Computed values

Formula, Space group, Method, Remark, Calculated band gap [eV], measured
trigonal GaAlN2, "P3m1, trigonal", DD-r2SCANH with spin-orbit coupling, -, 4.93, -
Pr4Mg5Ge6, Cmc21, HSE06, 4f levels left out, 0.00, -
tetragonal ZnInAlS4, "I-4, tetragonal", HSE06, -, 3.34, -
Ca2Rh2Al, C2/c, r2SCAN, -, 0.00, -
NiAs-type FeSb, -, r2SCAN, -, 0.00, -
orthorhombic Mg2HgSe3, "Cmc21, orthorhombic", HSEsol, -, 2.28, -
Sr3Ta2O8, C2/c, HSE06, -, 5.67, -
triclinic Cu2ZnGeTeS3, "P1, triclinic", HSE06, -, 1.49, -
orthorhombic Mg2SnO4, "Cmc21, orthorhombic", r2SCAN0, -, 5.75, -
Hf2N2Se, P-3m1, HSE06, -, 1.45, -
Sr4Ta2O9, P-3c1, HSE06, -, 5.82, Sr4Ta2O9 (cubic): band gap 4.81 eV (powder)
tetragonal Mg2CdZnS4, "I-42m, tetragonal", HSE06, -, 3.46, -
hexagonal PrCo3Ni2, "P6/mmm, hexagonal", r2SCAN, 4f levels left out, 0.00, -
Sr3MoN4, C2/c, DD-r2SCANH with spin-orbit coupling, -, 3.61, -
Ca2ZrF8, P-421c, HSE06, -, 8.96, -
Mg2Al2S5, P-3m1, HSE06, -, 2.93, -